At the TM level, BaSrAgB2S6 in No. 8 shows a V/N of 21.8 Å³/atom.
At the PBEsol level, Ir2RhAl8 in No. 71 shows a V/N of 14.9 Å³/atom.
At the HSE12s level, MoPt6Pd in P4/mmm shows a V/N of 14.9 Å³/atom.
At the r2SCAN level, Sc4CBiPb in No. 63 shows a V/N of 21.7 Å³/atom.